rhombohedral NbInO$_3$ [R$\bar{3}$] | GW (G0W0@r2SCAN) | calculated band gap 1.71 eV